[r2SCAN+D4] ordered In0.4Al0.6As0.6P0.4 in No. 160 (remark: without LO-TO splitting): maximum zone-center phonon frequency (no LO-TO splitting) = 455 cm⁻¹
[hybrid DFT (HSE06)] ordered Mg0.25Zn0.5Cd0.25Te in No. 6 (remark: without LO-TO splitting): maximum zone-center phonon frequency (no LO-TO splitting) = 259 cm⁻¹